DFT results

crystal; symmetry; system; functional; remark; result
tetragonal Al2SnTe; I-42d; neutral Al-on-Te antisite (Al_{Te}), 32-atom cell, from the pure elements; DFT (PBEsol); doubtful; defect formation energy 2.80 eV
rhombohedral SrPd2Bi; R-3m; P incorporated on the Bi sublattice (P_{Bi}), 1 in 8; WC; doubtful: it includes the strain energy of another functional's geometry; substitutional energy -0.27 eV
Be2SnGeP4; I-4; (100) surface, 13.2 Å film; hybrid DFT (HSE06); doubtful: it includes the strain energy of another functional's geometry; surface energy 1.15 J m-2
hexagonal PtAu(10-10) slab; P6_3/mmc; 14.5 Å film; DFT (r2SCAN); -; density of states N(E) averaged over approximately EF ± 0.4 eV 0.654 states/eV per atom
monoclinic Ba2GeO2Te2(010) slab; P2_1/m; 12.8 Å film; HSE03; -; electron affinity (EA) 3.43 eV
tetragonal Ti2Rh3(001) slab; I4/mmm; 7.5 Å film; HSE12; -; work function Φ 4.12 eV
MgCd5S4Te2; P3m1; Se substituting for Te (next to 4 Cd), 1 in 8; PET-OMat-S (machine-learned potential); -; substitutional energy -0.50 eV
hexagonal Ni3InSn5; P6/mmm; neutral vacant Sn site (Va_{Sn}) (next to 6 Ni), 27-atom cell; r2SCAN+SOC; -; density of states N(E) averaged over approximately EF ± 0.4 eV 0.558 states/eV per atom
tetragonal Ta2Mo3; I4/mmm; vanadium incorporated on the Mo sublattice (14-fold site), 1 in 15; hybrid DFT (HSE06); doubtful: it includes the strain energy of another functional's geometry; substitutional energy 0.29 eV
tetragonal Ba2Sr4MgIn; P4mm; -; DFT-LDA; doubtful: it includes the strain energy of another functional's geometry; E_mix (ref. BaSr2Mg and BaSr2In, both P4mm) -9.454 meV atom⁻¹
orthorhombic NbPtGe; Pnma; -; DFT (PBEsol); -; formation energy from the elements -0.60 eV atom⁻¹
Mg2C3; Pnnm; Fe substituting for Mg, 1 in 16; DFT-LDA; -; calculated gap between the highest occupied and lowest unoccupied levels 0.000 eV
rhombohedral La6Rh2CoAu; R3; Pd incorporated on the Rh sublattice (Pd_{Rh}) (next to 1 Au and 6 La), 1 in 8; DFT (r2SCAN); -; substitutional energy 0.10 eV
La2Pt4AlGe3; P-4m2; Y substituting for La, 1 in 8; DFT (PBEsol); -; density of states N(E) averaged over approximately EF ± 0.4 eV 0.555 states/eV per atom
pyrite-type RhO2(110) slab; -; 3.4 Å film; DFT (r2SCAN); -; work function Φ 5.50 eV
VFe2Pt2; -; (001) film, about 8 Å thick ({110} on the underlying tetragonal axes), with Ni for the outermost Pt; DFT (r2SCAN); doubtful; "density of states N(E) averaged over approximately EF ± 0.2 eV 0.941 states/eV per atom; spin polarization near the Fermi level -52.00 %; maximum local spin moment 3.013 μ_B"
K2TeSe3; P21/c; Sb substituting for Se (site 3 of 3), 1 in 12; DFT (r2SCAN); -; "mean dopant–nearest-neighbour distance 2.520 angstrom; volumetric strain based on volume per atom 1.338 %"
tetragonal Ta2Ru3IrAl2; P4mm; neutral Ta-on-Al antisite (Ta_{Al}) (next to 8 Ru), 32-atom cell; DFT (PBEsol); -; density of states N(E) averaged over approximately EF ± 0.4 eV 0.611 states/eV per atom
tetragonal ZnAlGaSiAs4; I-4; -; DFT (PBEsol); -; atomic volume 22.1 A^3/atom
monoclinic W2Co2NiRh; C2; -; RPA@PBEsol; doubtful: it includes the strain energy of another functional's geometry; formation energy from the elements 0.05 eV atom⁻¹
Sc2C; P-3m1; B substituting for C, 1 in 9; hybrid DFT (HSE06); -; substitutional energy 1.41 eV
rhombohedral Ca3TaO6; R-3; neutral vacant O site (Va_{O}) (site 2 of 2), 40-atom cell; DFT (PBEsol); -; density of states N(E) averaged over approximately EF ± 0.4 eV 0.736 states/eV per atom
trigonal Pd2Te2SeS; P3m1; -; rVV10; -; "C33 73.74 GPa; C44 12.36 GPa; ν (Hill average) 0.358"
NaBeP; P4/nmm; (100) surface, 9.4 Å film; r2SCAN+D4; -; calculated VBM–CBM gap 1.57 eV
cubic Ni3PtCu12; Im-3m; -; PET-OMat-S (machine-learned potential); -; "polycrystalline shear wave velocity 2.384 km s⁻¹; Debye temperature from elastic constants 349.8 K"
tetragonal MnFeCo6Ga4; I4/mmm; -; DFT-LDA; -; "density of states N(E) averaged over approximately EF ± 0.4 eV 0.630 states/eV per atom; spin polarization near the Fermi level 12.37 %; maximum local spin moment 2.768 μ_B"
HfSn2S3Se3; -; neutral Sn-on-Se antisite (next to 2 Hf and 1 Sn) in a sheet, 27-atom cell; HISS; -; "calculated widest gap in the density of states around EF 1.133 eV; calculated gap between the highest occupied and lowest unoccupied levels 0.186 eV"
Ir8Ni3; C2/m; (100) surface, 8.1 Å film; DFT (r2SCAN); -; work function Φ 5.24 eV
tetragonal La2Rh2Pd(101) slab; P4/mbm; 5.1 Å film; hybrid DFT (HSE06); -; work function Φ 2.75 eV
rhombohedral Sc2PbZrO6; R3; neutral vacant Sc site (Va_{Sc}) (site 2 of 2), 70-atom cell, from the pure elements; SevenNet-l3i5 (machine-learned potential); doubtful; defect formation energy 8.23 eV
Ga7P2As5; I-4m2; neutral P vacancy, 28-atom cell, from the pure elements; DFT (r2SCAN); -; defect formation energy 3.38 eV
YCoGa; P-62m; (10-10) surface, 11.9 Å film; DFT (r2SCAN); -; work function Φ 3.03 eV